According to r²SCAN+rVV10, Ga2Se5 (I4/m) has an electron effective mass of 0.34 m₀.
At the r2SCAN level, the barium iron hydride BaFe2H6 (P6/mmm) shows a Ba 5p PDOS per atom integrated over occupied states of 6.0, a mean energy of the filled barium 5p states measured from the Fermi level of -13.32 eV, a Fe 3d PDOS per atom integrated over occupied states of 6.7, a mean energy of the filled iron 3d states measured from the Fermi level of -2.76 eV, a H 1s PDOS per atom integrated over occupied states of 1.3 and a mean energy of the filled hydrogen 1s states measured from the Fermi level of -5.13 eV.